Computed values

At the DFT-r2SCAN level, Ta substituting for Y (next to 3 N) in Y8CN3 in R-3m (1 in 32) shows a lattice constant a of 7.038 Å, a lattice constant c of 17.74 Å, a mean distance from the doped site to its 3 nearest neighbours of 2.113 Å and a change in volume per atom of -1.369 %. At the DFT-r2SCAN level, AgHg2GaSe4 (silver mercury gallium selenide) in I-42m, No. 121 shows a lattice constant a of 6.099 Å and a lattice constant c of 11.71 Å. According to DFT-PBEsol, Cd_Au in intermetallic Pt3Au in C2/m, No. 12 (substituted fraction x = 1/9) has a lattice constant a of 4.813 Å, a lattice constant b of 2.780 Å, a lattice constant c of 9.418 Å, a mean distance from the doped site to its 12 nearest neighbours of 2.817 Å and a change in volume per atom of 0.180 %. According to r2SCAN+D3(BJ), N_S (site 2 of 2) in Pt3S2Se2Te2 in P3m1, No. 156 (substituted fraction x = 1/8) has a lattice constant a of 3.770 Å, a lattice constant c of 15.17 Å, a mean distance from the doped site to its 3 nearest neighbours of 2.274 Å and a change in volume per atom of -2.167 %. According to DFT-r2SCAN, C substituting for N in Sc2AlN in P63/mmc (12.5% C) has a lattice constant a of 3.217 Å, a lattice constant c of 14.54 Å, a mean distance from the doped site to its 6 nearest neighbours of 2.243 Å and a change in volume per atom of 1.021 %. At the DFT-r2SCAN level, Y substituting for Ta in Ta in Im-3m (1.85% Y) shows a lattice constant a of 3.314 Å, a mean distance from the doped site to its 8 nearest neighbours of 3.001 Å and a change in volume per atom of 0.652 %. According to DFT-r2SCAN, Ru_V in NbVO5 (niobium vanadium oxide) in Pnma, No. 62 (substituted fraction x = 1/4) has a lattice constant a of 11.94 Å, a lattice constant b of 5.566 Å, a lattice constant c of 7.019 Å, a mean distance from the doped site to its 4 nearest neighbours of 1.783 Å and a change in volume per atom of 1.022 %. At the DFT-HSE06 level, As_O (next to 1 Fe) in K2NaFeO3 (potassium sodium iron oxide) in Cmme, No. 67 (substituted fraction x = 1/12) shows a lattice constant a of 6.246 Å, a lattice constant b of 11.21 Å, a lattice constant c of 6.995 Å, a mean distance from the doped site to its nearest neighbour of 2.381 Å and a change in volume per atom of 6.879 %.